* AgHg2GaS4 (Pmn21), (230) facet: r²SCAN+rVV10 (remark: perhaps lowered by a distortion) surface energy 0.40 J/m2
* NaScTe2 (R-3m), (0001) facet: r2SCAN surface energy 0.43 J/m2
* Sc2InC (P63/mmc), (0001) surface: r²SCAN+rVV10 surface energy 1.51 J/m2
* YbNi4P2 (P42/mnm), (201) facet, NSP calculation: r2SCAN surface energy 1.71 J/m2
* CuNb2Te4 (Pm), (10-2) surface: r²SCAN+rVV10 surface energy 0.54 J/m2
* Al5Sb3Te3 (Cm), (110) surface: r2SCAN (remark: may be polar) surface energy 0.59 J/m2
* Fe12As5 (R32), (10-11) facet: r²SCAN+rVV10 surface energy 1.44 J/m2
* LaGeSbO6 (P312), (10-10) surface: r2SCAN (remark: may be polar) surface energy 1.40 J/m2